{"compound": "Ta2VC2 (11-20) surface", "space_group": "R-3m", "system": "thickness t = 7.7 Å", "method": "HSE06 hybrid DFT", "remark": "doubtful: it includes the strain energy of another functional's geometry", "γ_surf [J/m^2]": 3.64}
{"compound": "CaGeSeO6 (11-20) surface", "space_group": "P312", "system": "thickness t = 7.3 Å", "method": "DFT-LDA", "remark": "doubtful: it includes the strain energy of another functional's geometry", "γ_surf [J/m^2]": 1.38}
{"compound": "HfVO4", "space_group": "P21/c", "system": "(010) surface, 7.7 Å film", "method": "HSE06 hybrid DFT", "remark": "doubtful: it includes the strain energy of another functional's geometry", "γ_surf [J/m^2]": 0.92}
{"compound": "PdNi3GeSi", "space_group": "P3m1", "system": "(11-20) surface, 4.0 Å film", "method": "DFT (PBEsol)", "γ_surf [J/m^2]": 1.75}